Computed values

MgS8Ti4 (C2/m) | r²SCAN | mean atoms-in-molecules (AIM) charge on Mg 1.71 e | mean atoms-in-molecules (AIM) charge on Ti 1.80 e | mean atoms-in-molecules (AIM) charge on S -1.11 e
CoRh5S8 (F-43m) | r²SCAN | mean atoms-in-molecules (AIM) charge on Co 0.84 e | mean atoms-in-molecules (AIM) charge on Rh 0.58 e | mean atoms-in-molecules (AIM) charge on S -0.47 e
As4HfPd4TiZr (Pm) | r²SCAN | mean atoms-in-molecules (AIM) charge on Hf 1.73 e | mean atoms-in-molecules (AIM) charge on Zr 1.66 e | mean atoms-in-molecules (AIM) charge on Ti 1.51 e | mean atoms-in-molecules (AIM) charge on Pd -0.44 e | mean atoms-in-molecules (AIM) charge on As -0.78 e
Ca2LaRuO6 (P21/c) | r²SCAN | mean atoms-in-molecules (AIM) charge on Ca 1.59 e | mean atoms-in-molecules (AIM) charge on La 2.10 e | mean atoms-in-molecules (AIM) charge on Ru 2.15 e | mean atoms-in-molecules (AIM) charge on O -1.24 e
CaLa3Mg4 (Pmmm) | r²SCAN | mean atoms-in-molecules (AIM) charge on Ca 1.21 e | mean atoms-in-molecules (AIM) charge on La 0.63 e | mean atoms-in-molecules (AIM) charge on Mg -0.77 e
H2O3Si2 (R-3) | r²SCAN+rVV10 | mean atoms-in-molecules (AIM) charge on H -0.69 e | mean atoms-in-molecules (AIM) charge on Si 3.23 e | mean atoms-in-molecules (AIM) charge on O -1.69 e
CCoMoSi2Y2 (Cm) | r²SCAN | mean atoms-in-molecules (AIM) charge on Y 1.71 e | mean atoms-in-molecules (AIM) charge on Mo 0.24 e | mean atoms-in-molecules (AIM) charge on Co -0.34 e | mean atoms-in-molecules (AIM) charge on Si -0.89 e | mean atoms-in-molecules (AIM) charge on C -1.54 e
Sc6SnSe4 (Cmcm) | r²SCAN | mean atoms-in-molecules (AIM) charge on Sc 1.43 e | mean atoms-in-molecules (AIM) charge on Sn -2.29 e | mean atoms-in-molecules (AIM) charge on Se -1.57 e